formula & system & functional & remark & result \\
\hline
surface reaction SiCl$_2$F* → SiClF* + Cl* on the Si-terminated PtSi(011) surface (axes b < a < c) & - & optB88-vdW//rev-vdW-DF2 & not checked against measurements & reaction energy relative to isolated adsorbed species, without coadsorbate interactions -0.29 eV \\
clean (110) facet of W & reaction Hf(NEtMe)4 → Hf(NEtMe)3* + NEtMe* (Hf(NEtMe)4 = tetrakis(ethylmethylamido)hafnium), in-plane cell area 1.13 nm² & rev-vdW-DF2//r2SCAN+rVV10 & not checked against measurements & ΔE$_{rxn}$ (separated reactants → adsorbed products, surface annealed) -3.34 eV \\
the reaction N(CH3)2* + HCOOH* → HN(CH3)2* + HCOO* on Mo(110) & - & RPBE//rev-vdW-DF2 & not checked against measurements & reaction energy relative to isolated adsorbed species, without coadsorbate interactions -0.59 eV \\
Si(111) with one F on each top Si atom & etch step (*Si)SiF3 → *SiF + SiF2(g) (SiF2 leaving; once the site has reacted with 2 F2), 1.15 nm² slab cell & rev-vdW-DF2//r2SCAN+rVV10 & r2SCAN+rVV10 missed its lab check on desorption; an adsorbed atom starts beneath the surface & reaction energy to the separated products 1.54 eV; desorption energy of the volatile product 0.35 eV \\